Computed values

Pd2CaP (Cmcm) by DFT-r2SCAN -> color coordinate L* 72, a* coordinate in CIELAB color space 0.00, colour coordinate b* 6, C* (CIELAB color) 6
antiperovskite Sr3SnO (Pm-3m) by r²SCAN+rVV10 -> color coordinate L* 65, a* coordinate in CIELAB color space 0.00, colour coordinate b* -4, C* (CIELAB color) 4